Simulation summary

| crystal | space group | theory | remark | net moment [μB per atom] |
|---|---|---|---|---|
| ScZrCd | I4mm, No. 107 | r2SCAN | - | 0.0 |
| K₂PdS₂ | Immm, No. 71 | HSE06 | - | 0.0 |
| K₂InSb₂ | C2/m, No. 12 | r2SCAN+rVV10 | - | 0.0 |
| CaYbNi2H4 | P4/mmm | r2SCAN | the magnetic order is undecided | 0.0 |
| Pt₂H | P4̄m2, No. 115 | r2SCAN+rVV10 | - | 0.0 |
| Y₃C₄H₂ | Cmmm, No. 65 | r2SCAN | - | 0.0 |
| Ti₂PbC | P6₃/mmc, No. 194 | r2SCAN | - | 0.0 |
| YBeCCl | Pmmn | HSE06+D3 | - | 0.0 |
| Li₂Rh₂PdZn | P6̄m2, No. 187 | r2SCAN | - | 0.0 |
| LiMgPb | P-62m | r2SCAN | - | 0.0 |
| TiTa₅AuGe | Pmm2, No. 25 | r2SCAN | - | 0.0 |
| Pa₇Fe | Cmcm, No. 63 | r2SCAN | - | 0.0 |
| Ba₂CdAs₂ | Cmc2₁, No. 36 | r2SCAN | - | 0.0 |
| Li₂BeZnSb₂ | P4̄m2, No. 115 | r2SCAN+rVV10 | - | 0.0 |
| LiPSe2 | Pm | r2SCAN | - | 0.0 |
| Ba₃PtN | Cmcm, No. 63 | r2SCAN | - | 0.1 |
| CaPt₃Si₂ | P6/mmm, No. 191 | r2SCAN | - | 0.0 |
| Zn₂NBr | I4̄2d, No. 122 | r2SCAN | - | 0.0 |
| KZrS2 | P63/mmc | PBE | - | 0.2 |
| Li₄CdN₂ | R3m, No. 160 | r2SCAN+rVV10 | - | 0.0 |
| K₂SnH₂S₃ | P1, No. 1 | r2SCAN+rVV10 | - | 0.0 |
| Na₅As₂H | I4₁md, No. 109 | r2SCAN | - | 0.0 |
| Y₂N | R3̄m, No. 166 | r2SCAN | - | 0.0 |
| Rb₃AuSiF₆ | P4/mbm, No. 127 | r2SCAN | - | 0.0 |
| LaNi₂H₄ | P6/mmm, No. 191 | r2SCAN | the magnetic order is undecided | 0.1 |
| Ba₂NiSi₃ | P6̄2m, No. 189 | r2SCAN | - | 0.0 |
| Ca₃Mg₂Au₂P₄ | P3̄m1, No. 164 | r2SCAN+rVV10 | - | 0.0 |
| YSc₂ZrN₄ | R3m, No. 160 | r2SCAN | - | 0.0 |
| AgVO3 | R-3 | r2SCAN | - | 0.0 |
| LiCeNS | P4/nmm | r2SCAN+rVV10 | - | 0.0 |
| BaAgSn | P6₃/mmc, No. 194 | r2SCAN+rVV10 | - | 0.0 |
| LuHS | P4/nmm, No. 129 | r2SCAN+D4 | - | 0.0 |